Simulation summary

1. gas-phase dissociation ZnEtI → ZnEt + I: B2GP-PLYP-D3(BJ)//ωB97X-D3(BJ) (remark: not checked against measurements) bond dissociation energy (BDE) at 0 K 3.41 eV
2. gas-phase dissociation Hf(MeCp)(NMe2) → Hf(MeCp) + NMe2: PBE0-D3(BJ)//ωB97X-D3(BJ) (remark: not checked against measurements; a ground state's spin is unsure) bond dissociation energy (BDE) at 0 K 3.77 eV
3. gas-phase dissociation RhCp(C2Me2)(CO) → RhCp(C2Me2) + CO, C2Me2: 2-butyne: PBE0-D3(BJ)//ωB97X-D3(BJ) (remark: not checked against measurements) bond dissociation energy (BDE) at 0 K 1.37 eV
4. F atom loss from gaseous BrF$_{2}$ to form BrF: ωB97M-V//ωB97X-D3(BJ) (remark: not checked against measurements) bond dissociation energy (BDE) at 0 K 1.27 eV
5. Re + F dissociation channel of the isolated ReF molecule: CCSD(T)//ωB97X-D3(BJ) (remark: not checked against measurements; includes a large, rough spin-orbit shift; a ground state's spin is unsure) bond dissociation energy (BDE) at 0 K 4.31 eV
6. gas-phase dissociation MoCl3(OMe) → MoCl3 + OCH3: CCSD(T)//ωB97X-D3(BJ) (remark: not checked against measurements) bond dissociation energy (BDE) at 0 K 3.35 eV
7. I atom loss from gaseous AlF$_{2}$I to form AlF$_{2}$: CCSD(T)//ωB97X-D3(BJ) (remark: not checked against measurements) bond dissociation energy (BDE) at 0 K 3.45 eV
8. the gas-phase dissociation TiClBr2 → TiClBr + Br: r2SCAN-D4//ωB97X-D3(BJ) (remark: not checked against measurements) bond dissociation energy (BDE) at 0 K 4.03 eV
9. gas-phase dissociation Ge(OH)(hfac) → Ge(hfac) + OH, hfac: hexafluoroacetylacetonato: B2GP-PLYP-D3(BJ)//ωB97X-D3(BJ) (remark: not checked against measurements) bond dissociation energy (BDE) at 0 K 3.85 eV
10. gas-phase dissociation MeSH → CH2SH + H, parent molecule: methanethiol: r2SCAN-D4//ωB97X-D3(BJ) (remark: not checked against measurements) bond dissociation energy (BDE) at 0 K 3.80 eV
11. the gas-phase dissociation SnO(OH) → SnO + OH: r2SCAN-D4//ωB97X-D3(BJ) (remark: not checked against measurements) bond dissociation energy (BDE) at 0 K 2.00 eV
12. gas-phase dissociation BH2(OiPr) → BH2 + OiPr: CCSD(T)//ωB97X-D3(BJ) (remark: not checked against measurements) bond dissociation energy (BDE) at 0 K 6.11 eV
13. O + I dissociation channel of the isolated IO molecule: ωB97M-V//ωB97X-D3(BJ) (remark: not checked against measurements) bond dissociation energy (BDE) at 0 K 2.16 eV
14. Pt(CO)$_{2}$(PH$_{3}$) → Pt(CO)$_{2}$ + PH$_{3}$ (gas phase): CCSD(T)//ωB97X-D3(BJ) (remark: not checked against measurements) bond dissociation energy (BDE) at 0 K 0.81 eV
15. gas-phase dissociation RhCp(cod) → Rh(cod) + Cp, cod: 1,5-cyclooctadiene: B2GP-PLYP-D3(BJ)//ωB97X-D3(BJ) (remark: not checked against measurements) bond dissociation energy (BDE) at 0 K 4.31 eV
16. vapor-phase elimination of atomic F from RuF₆ to give RuF₅: r2SCAN-D4//ωB97X-D3(BJ) (remark: not checked against measurements) bond dissociation energy (BDE) at 0 K 2.40 eV
17. gas-phase dissociation YHEt2 → YEt2 + H: PBE0-D3(BJ)//ωB97X-D3(BJ) (remark: not checked against measurements) bond dissociation energy (BDE) at 0 K 2.98 eV
18. gas-phase dissociation Ga(acac)3 → Ga(acac)2 + acac, acac: acetylacetonato: r2SCAN-D4//ωB97X-D3(BJ) (remark: not checked against measurements) bond dissociation energy (BDE) at 0 K 4.03 eV
19. Os + Br dissociation channel of the isolated OsBr molecule: CCSD(T)//ωB97X-D3(BJ) (remark: not checked against measurements; includes a large, rough spin-orbit shift) bond dissociation energy (BDE) at 0 K 2.84 eV
20. F atom loss from gaseous CF$_{3}$CHFCF$_{3}$ to form CF$_{3}$CHCF$_{3}$, parent molecule: 1,1,1,2,3,3,3-heptafluoropropane: B2GP-PLYP-D3(BJ)//ωB97X-D3(BJ) (remark: not checked against measurements) bond dissociation energy (BDE) at 0 K 4.54 eV
21. Br atom loss from gaseous CFClBrI to form CFClI: CCSD(T)//ωB97X-D3(BJ) (remark: not checked against measurements) bond dissociation energy (BDE) at 0 K 2.47 eV
22. gas-phase dissociation SiH(vinyl) → SiH + C2H3: B2GP-PLYP-D3(BJ)//ωB97X-D3(BJ) (remark: not checked against measurements) bond dissociation energy (BDE) at 0 K 3.59 eV
23. SiF(NH$_{2}$) → SiF + NH$_{2}$ (gas phase): ωB97M-V//ωB97X-D3(BJ) (remark: not checked against measurements) bond dissociation energy (BDE) at 0 K 4.70 eV
24. the gas-phase dissociation GaH2(OEt) → GaH2 + OEt: r2SCAN-D4//ωB97X-D3(BJ) (remark: not checked against measurements; a structure keeps a stray imaginary mode) bond dissociation energy (BDE) at 0 K 3.78 eV
25. H atom loss from gaseous ZrHCl$_{2}$ to form ZrCl$_{2}$: ωB97M-V//ωB97X-D3(BJ) (remark: not checked against measurements) bond dissociation energy (BDE) at 0 K 3.12 eV
26. gas-phase dissociation Mo(NtBu)Br → Mo(NtBu) + Br: ωB97M-V//ωB97X-D3(BJ) (remark: not checked against measurements; a ground state's spin is unsure) bond dissociation energy (BDE) at 0 K 4.31 eV
27. bond scission in a free Sr(O$_{2}$CH) molecule yielding Sr and O$_{2}$CH: CCSD(T)//ωB97X-D3(BJ) (remark: not checked against measurements) bond dissociation energy (BDE) at 0 K 4.79 eV
28. gas-phase dissociation BH2(NHtBu) → BH2 + NHtBu: PBE0-D3(BJ)//ωB97X-D3(BJ) (remark: not checked against measurements) bond dissociation energy (BDE) at 0 K 5.72 eV
29. the gas-phase dissociation RuO2Br2 → RuO2Br + Br: ωB97M-V//ωB97X-D3(BJ) (remark: not checked against measurements) bond dissociation energy (BDE) at 0 K 1.76 eV
30. Fe(CO)$_{4}$(NH$_{3}$) → Fe(CO)$_{4}$ + NH$_{3}$ (gas phase): ωB97M-V//ωB97X-D3(BJ) (remark: not checked against measurements; the double hybrid and the other functionals disagree; a ground state's spin is unsure) bond dissociation energy (BDE) at 0 K 0.88 eV
31. gas-phase dissociation hmds → (CH3)2SiNSi(CH3)3 + CH3, parent molecule: bis(trimethylsilyl)aminyl radical: CCSD(T)//ωB97X-D3(BJ) (remark: not checked against measurements) bond dissociation energy (BDE) at 0 K 1.52 eV
32. O atom loss from gaseous PO(OH) to form P(OH): B2GP-PLYP-D3(BJ)//ωB97X-D3(BJ) (remark: not checked against measurements) bond dissociation energy (BDE) at 0 K 7.00 eV